DFT results

DFT-r2SCAN predicts that the Frank partial of vacancy type in GaAs (space group F-43m) (Burgers vector 1/3⟨111⟩, line along ⟨110⟩, fault plane (111), core structure: 5/7 ring, with every atom fourfold, dipole array with cores 17 Å apart) (remark: not checked against measurements) has a (ΔV/V_bulk)_min of the atomic Voronoi cells at the Ga core of -8.8 % and a max. ΔV/V_bulk of the atomic Voronoi cells at the Ga core of 11.0 %.
DFT-PBEsol gives the prismatic ⟨a⟩ edge dislocation in Ru (space group P63/mmc) (b = 1/3⟨11-20⟩, line direction [0001], slip plane (1-100), dislocation dipole with 21 Å core separation) (remark: not checked against measurements) a lowest Voronoi volume change per atom with respect to the bulk, dislocation core of -5.0 %, a maximum Voronoi volumetric strain of an atom in the core, relative to bulk of 21.0 % and a dislocation core width of the edge component, 25–75% disregistry of 5.5 Å.
DFT-r2SCAN predicts that the basal 90° Shockley partial in InN (space group P63mc) (Burgers vector 1/3⟨1-100⟩, line along ⟨11-20⟩, glide plane (0001), core structure: glide set, with the double-period reconstruction, dipole array with cores 17 Å apart) (remark: not checked against measurements) has a (ΔV/V_bulk)_min of the atomic Voronoi cells at the In core of -3.1 % and a max. ΔV/V_bulk of the atomic Voronoi cells at the In core of 18.8 %.
DFT-r2SCAN gives the Frank partial of vacancy type in BN (space group F-43m) ((111) stacking fault bounded by 1/3⟨111⟩ partials running along ⟨110⟩, minimum-energy core found, arrayed dipoles with a core-to-core spacing of 12 Å) (remark: not checked against measurements) a (ΔV/V_bulk)_min of the atomic Voronoi cells at the B core of -9.2 % and a max. ΔV/V_bulk of the atomic Voronoi cells at the B core of 24.5 %.